Q: What does GGA-PBEsol give for a neutral Sc vacancy (site 3 of 3) in Sc4InBiO (P21/m) (28-atom cell, from the pure elements) (remark: doubtful: it relaxed to a cell whose proportions differ from the given one's by over 8%)?
A: The E_f is 1.11 eV.

Q: What does GGA-PBEsol give for a neutral Pb vacancy (next to 4 S and 2 Se) in PbSnSSe (P2/m) (32-atom cell, from the pure elements) (remark: doubtful)?
A: The E_f is 1.35 eV.